## LaSc3 [P-6m2, no. 187]
r2SCAN results
ε1 at 633 nm: -9.7
imaginary part of the dielectric constant at a wavelength of 633 nm: 22